Computed values

Crystal & Case & Functional & Remark & Oxygen 1s ionisation energy referred to the adsorbate-free surface's vacuum level after calibration against a single measured line [eV] & O 1s chemical shift referenced to the substrate's own O 1s line [eV] \\
\hline
α-cristobalite SiO2(101) slab with single (Q3) silanols at a coverage of 4.9 nm⁻² & surface O atom (bonded to H and Si, and to Al of the adsorbate; donating an H bond to O; 0.1 Å below the adsorbate-free surface's top heavy atom) beside the adsorbed product of the step O-H* + AlEt3 → O-AlEt2* + C2H6, adsorbed at a surface density of 0.61 × 10¹⁴ per cm² & PBEsol ΔSCF on r2SCAN+rVV10 geometries & its lab check passed, but had no case like this; the product may have lower forms & 539.50 & 1.56 \\